First-principles data

Within optB86b-vdW, the (100) facet of Co2HfSi2 in I4/mmm (slab thickness = 3.7 Å) is found to have a density of states within about 0.2 eV of the Fermi energy of 0.848 states/eV per atom.
Within PBEsol, the (110) facet of CuSn4 in Ccce (slab thickness = 5.5 Å) is found to have a density of states within about 0.2 eV of the Fermi energy of 0.421 states/eV per atom.
The (110) facet of TaNbC2 in P4/mmm (slab thickness = 8.9 Å) was studied in PBEsol, where its density of states within about 0.2 eV of the Fermi energy equals 0.423 states/eV per atom.
Within LDA, a (010) slab of Fe3Co (~8 Å thick ({110} of the parent cubic lattice), outermost Co replaced by Pd) is found to have a density of states within about 0.2 eV of the Fermi energy of 1.007 states/eV per atom, a spin polarization around the Fermi energy of -43.59 % and a maximum local spin moment of 2.784 μB.
The (10-10) facet of epsilon-Fe (slab thickness = 12.8 Å) was studied in PBE (remark: doubtful), where its density of states within about 0.2 eV of the Fermi energy equals 1.779 states/eV per atom.
Within r2SCAN, the (001) facet of Ti4VCN4 in Immm (slab thickness = 7.4 Å) is found to have a density of states within about 0.2 eV of the Fermi energy of 0.550 states/eV per atom.
Within AM05, TiTaGeSi3 in C2 is found to have a density of states within about 0.2 eV of the Fermi energy of 0.257 states/eV per atom.
Fe2CoNiB2 in Fmm2 was studied in r2SCAN, where its density of states within about 0.2 eV of the Fermi energy equals 0.569 states/eV per atom, its spin polarization around the Fermi energy equals -52.85 % and its maximum local spin moment equals 2.295 μB.
The (010) facet of NbMo in Cmmm (slab thickness = 18.2 Å) was studied in PBEsol, where its density of states within about 0.2 eV of the Fermi energy equals 0.767 states/eV per atom.
Within RPBE, FeSi-type PdAl is found to have a density of states within about 0.2 eV of the Fermi energy of 0.263 states/eV per atom.
Within PBE, the (10-10) facet of CdMnTe2 in P-3m1 (slab thickness = 7.3 Å) (remark: not the ground state) is found to have a density of states within about 0.2 eV of the Fermi energy of 0.367 states/eV per atom, a spin polarization around the Fermi energy of -15.22 % and a maximum local spin moment of 4.140 μB.
A 2D form of Hf2VS4Se2 in Cm (1 monolayer) was studied in LDA, where its density of states within about 0.2 eV of the Fermi energy equals 0.504 states/eV per atom, its spin polarization around the Fermi energy equals 86.06 % and its maximum local spin moment equals 1.133 μB.
Within RPBE, the (010) facet of orthorhombic NiGe (slab thickness = 3.5 Å) is found to have a density of states within about 0.2 eV of the Fermi energy of 0.703 states/eV per atom.
A (110) slab of IrCuAl2 (t ≈ 8 Å, outermost Al atoms replaced with Ga) was studied in PBEsol, where its density of states within about 0.2 eV of the Fermi energy equals 0.447 states/eV per atom.
The (100) facet of Cu2TlTe2 in I4/mmm (slab thickness = 5.9 Å) was studied in PBEsol, where its density of states within about 0.2 eV of the Fermi energy equals 0.425 states/eV per atom.
A (111) slab of Ni3Fe (~8 Å thick) was studied in PBEsol, where its density of states within about 0.2 eV of the Fermi energy equals 0.818 states/eV per atom and its maximum local spin moment equals 2.912 μB.
A sheet of TiZrPTe2 in R3m (1 layer) was studied in LDA (VWN), where its density of states within about 0.2 eV of the Fermi energy equals 0.498 states/eV per atom.
Within PBE, the (100) facet of VCoAg in Imm2 (slab thickness = 4.4 Å) (remark: doubtful) is found to have a density of states within about 0.2 eV of the Fermi energy of 1.284 states/eV per atom.
CrB-type VB in Cmcm was studied in PW91, where its density of states within about 0.2 eV of the Fermi energy equals 0.311 states/eV per atom and its mean carrier speed at the Fermi energy equals 3.818 10⁵ m/s.
Within PBEsol, the (100) surface of Ta2NbC3 in C2/m (20.0 Å film) is found to have a density of states within about 0.2 eV of the Fermi energy of 0.275 states/eV per atom.
Within PBE, the (110) facet of MoRu2Al in Fm-3m (slab thickness = 8.6 Å) is found to have a density of states within about 0.2 eV of the Fermi energy of 0.674 states/eV per atom.
A (001) slab of TaW2 (~14 Å thick ({110} of the parent cubic lattice), outermost W replaced by Nb) was studied in rev-vdW-DF2, where its density of states within about 0.2 eV of the Fermi energy equals 0.742 states/eV per atom.
Within PBE, the (10-10) facet of NbReSi in P-62m (slab thickness = 11.9 Å) is found to have a density of states within about 0.2 eV of the Fermi energy of 0.524 states/eV per atom.
Ca2N in R-3m was studied in PBEsol, where its density of states within about 0.2 eV of the Fermi energy equals 0.302 states/eV per atom and its mean carrier speed at the Fermi energy equals 4.569 10⁵ m/s.
Within PBEsol, the (10-10) facet of hcp Ti (slab thickness = 20.1 Å) is found to have a density of states within about 0.2 eV of the Fermi energy of 1.313 states/eV per atom.
Within PBEsol, the (10-10) surface of Zr2NbC2N in P-3m1 (5.6 Å film) is found to have a density of states within about 0.2 eV of the Fermi energy of 0.601 states/eV per atom.
Within LDA, the (11-20) facet of HfZrN2 in P-6m2 (slab thickness = 9.5 Å) is found to have a density of states within about 0.2 eV of the Fermi energy of 0.500 states/eV per atom.
A (110) slab of Nb (t ≈ 12 Å, outermost Nb atoms replaced with Ta) was studied in PBEsol, where its density of states within about 0.2 eV of the Fermi energy equals 1.559 states/eV per atom.
Within PBE, Tl in P63/mmc is found to have a density of states within about 0.2 eV of the Fermi energy of 0.449 states/eV per atom and a mean carrier speed at the Fermi energy of 10.51 10⁵ m/s.
Within LDA, AuInTe2 in P3m1 is found to have a density of states within about 0.2 eV of the Fermi energy of 0.255 states/eV per atom.
The (110) facet of Ta in Im-3m (slab thickness = 13.9 Å) was studied in PBEsol, where its density of states within about 0.2 eV of the Fermi energy equals 1.271 states/eV per atom.
Within PBEsol, the (11-20) facet of CdCuSe2 in R3m (slab thickness = 4.0 Å) is found to have a density of states within about 0.2 eV of the Fermi energy of 0.812 states/eV per atom.